Calculated properties

## Zn₂SSe [P3m1], Ga on the Zn site (GaZn) (next to 3 S and 1 Se), substituted fraction x = 1/18
DFT-PBEsol results
lattice constant a: 3.902 Å
lattice constant c: 6.378 Å
mean distance from the doped site to its 4 nearest neighbours: 2.489 Å
change in volume per atom: 1.267 %

## Al₇InP₄As₂Sb₂ [Cm]
PET-OMAD-S (machine-learned potential) results
longitudinal speed of sound in a polycrystal: 5.529 km/s
transverse speed of sound in a polycrystal: 3.031 km/s
elastic Debye temperature: 350.6 K

## AgAuSn [I4mm], (100) surface, 7.3 Å film
PET-OMat-S (machine-learned potential) results
surface energy: 0.61 J/m2

## HfZrO4 [Pc]
DFT-PBE results
calculated widest gap near the Fermi level: 3.824 eV
calculated gap between filled and empty levels: 3.824 eV

## AuCuSn₂ [P3̄m1], Hg on the Au site (HgAu), 11.1% Hg doping
DFT-PBE results
remark: doubtful: differences from other cells or methods may come from unequal k-meshes, smearings or other settings
density of states within about 0.4 eV of the Fermi level: 0.345 states/eV per atom

## PtNi₄Al₅ (110) surface [P4/mmm], film 4.1 angstroms in thickness
DFT-PBE results
work function: 4.64 eV

## Ta₃NbAs₃P [C2], Ti on the Nb site (TiNb), substituted fraction x = 1/4
DFT-PBE results
lattice constant a: 4.861 Å
lattice constant b: 11.67 Å
lattice constant c: 4.850 Å
mean distance from the doped site to its 6 nearest neighbours: 2.592 Å
change in volume per atom: -0.128 %

## Ti₂S₃Te [P3m1]
r²SCAN+rVV10 results
remark: doubtful: it includes the strain energy of another functional's geometry
formation energy: -1.22 eV/atom